Calculated properties

Formula, System, Functional, Remark, "Calculated lowest minority-spin in-gap impurity band centre, E − E_VBM [eV]", "Calculated E_min(IB, minority spin) − E_VBM for the lowest in-gap impurity band [eV]", Calculated lowest minority-spin in-gap IB top above the VBM [eV], Occupancy of the lowest minority-spin impurity band in the band gap [%], PDOS weight on Cd of the lowest minority-spin in-gap impurity state [%], Lowest minority-spin in-gap IB weight on Cd's neighbors [%]
Cd-substituted 3C-SiC (F-43m) at a doping level of 3.0×10²¹ atoms/cm³ (6.25% of Si lattice positions), "periodic neutral impurities, r2SCAN lattice of the undoped host, spin-orbit coupling neglected", DFT-r2SCAN, not checked against measurements; its carriers are neither clearly free nor bound; the valence band edge is ill-defined, 0.29, 0.12, 0.85, 90, 21, 43